Q: What does PET-MAD-S 1.6 (machine-learned potential) give for Ba2Sr3SnS6 [C2]?
A: The Hill shear modulus is 27.48 GPa, the E$_{Hill}$ is 68.57 GPa, the highest Γ-point phonon frequency of the simulation cell is 248.3 cm⁻¹, the mixing energy relative to Ba$_{5}$SnS$_{6}$ and Sr$_{5}$SnS$_{6}$ in the C2/m structure is 9.676 meV atom⁻¹, the isotropic Poisson ratio (VRH) is 0.248 and the isotropic aggregate V$_{P}$ is 4.504 km s⁻¹.

Task: estimate the HSE06 result for C replacing N ($\mathrm{C_{N}}$) (site 1 of 8) in rhombohedral In$_{2}$Ga$_{3}$Al$_{3}$N$_{8}$ (indium gallium aluminum nitride) [R3m] (x_C = 12.5%).
Answer: computed energy separation between the highest filled and lowest empty states 0.000 eV